- ZnGaAlO₄ [Imma, No. 74], 300 K: r²SCAN frequency below which phonons contribute 50% of κL in 100 nm grains 108 cm^-1, frequency below which phonons contribute 90% of κL in 100 nm grains 309 cm^-1
- Hf₃Ni₄Sb₂As₂ [I4̄2m, No. 121], 600 K: r²SCAN frequency below which phonons contribute 50% of κL in 100 nm grains 60 cm^-1, frequency below which phonons contribute 90% of κL in 100 nm grains 122 cm^-1
- Cu(O₂)F [C222₁, No. 20], 300 K: r2SCAN+rVV10 frequency below which phonons contribute 50% of κL in 100 nm grains 94 cm^-1, frequency below which phonons contribute 90% of κL in 100 nm grains 216 cm^-1
- BaBiSbO₆ [P3̄1c, No. 163], 300 K: r²SCAN frequency below which phonons contribute 50% of κL in 100 nm grains 60 cm^-1, frequency below which phonons contribute 90% of κL in 100 nm grains 231 cm^-1
- copper bismuth oxide [I4cm, No. 108], 300 K: r²SCAN frequency below which phonons contribute 50% of κL in 100 nm grains 47 cm^-1, frequency below which phonons contribute 90% of κL in 100 nm grains 257 cm^-1
- Ag₂CdO₄ [I4₁/amd, No. 141], 300 K: r²SCAN frequency below which phonons contribute 50% of κL in 100 nm grains 103 cm^-1, frequency below which phonons contribute 90% of κL in 100 nm grains 235 cm^-1
- NiPdV₂O₈ [P3̄m1, No. 164], 300 K: r2SCAN+U frequency below which phonons contribute 50% of κL in 100 nm grains 96 cm^-1, frequency below which phonons contribute 90% of κL in 100 nm grains 291 cm^-1
- Hg2GeO4 [Fddd], at 300 K: r2SCAN+rVV10 frequency below which phonons contribute 50% of κL in 100 nm grains 51 cm^-1, frequency below which phonons contribute 90% of κL in 100 nm grains 152 cm^-1
- Sr3MnN3 [Cmcm], at 300 K: r²SCAN frequency below which phonons contribute 50% of κL in 100 nm grains 75 cm^-1, frequency below which phonons contribute 90% of κL in 100 nm grains 221 cm^-1
- Y2FeRuO7 [Imma], at 300 K: r2SCAN+U frequency below which phonons contribute 50% of κL in 100 nm grains 70 cm^-1, frequency below which phonons contribute 90% of κL in 100 nm grains 322 cm^-1
- beta-strontium hafnium sulfide, 300 K: r²SCAN frequency below which phonons contribute 50% of κL in 100 nm grains 53 cm^-1, frequency below which phonons contribute 90% of κL in 100 nm grains 133 cm^-1
- Ru₂ZrGe [Fm3̄m, No. 225], 600 K: r²SCAN frequency below which phonons contribute 50% of κL in 100 nm grains 134 cm^-1, frequency below which phonons contribute 90% of κL in 100 nm grains 205 cm^-1